a free-standing (101) film of 6 cation layers cut from tetragonal (P42/nmc) Hf0.5Zr0.5O2, indexed on a 3.6 × 3.6 × 5.2 Å cell, Hf and Zr in alternate planes, bare, doped with 1 La for Hf and 1 F for O per 45 Å² cell, dopants in the outermost cation layer | r2SCAN+rVV10 (remark: not checked against measurements; the doped film is only metastable) | average effective coordination number of La 6.9 | average La bond length 2.465 angstrom | average Bader charge of La 2.20 e | mean F–cation coordination number 2 | average F bond length 2.250 angstrom | average Bader charge of F -0.81 e
free-standing fluorite (Fm-3m) CeO2(111) slab with 6 cation layers, 1×2, no adsorbates, 2 La_Ce + 1 V_O / 102 Å², dopants in the outermost cation layer | r2SCAN+rVV10 (remark: not checked against measurements) | average effective coordination number of La 6.85 | average La bond length 2.470 angstrom | average Bader charge of La 2.17 e | La–La NN distance 7.65 angstrom | nearest oxygen vacancy–lanthanum distance 4.51 angstrom | average change in the vectors between bonded atoms far from any dopant 0.00 angstrom